Calculated properties

Calculations on a surface Hf atom (bonded to 6 O, and to O of the adsorbate; 1.6 Å below the adsorbate-free surface's top heavy atom; one of 2 alike) beside intact adsorbed SO2 on hydroxylated monoclinic HfO2(-111), with 2.3 terminal OH and 2.3 bridging OH per nm² (coverage 0.76 per nm²) with r2SCAN ΔSCF on r2SCAN+rVV10 geometries (remark: its lab check passed, but had no case like this; its calibration, in a metal, may not carry over; less sure for a transition metal in a compound) yield a core-level Hf 4f7/2 binding energy (from the vacuum level of the adsorbate-free surface, calibrated to one measured line) of 21.63 eV.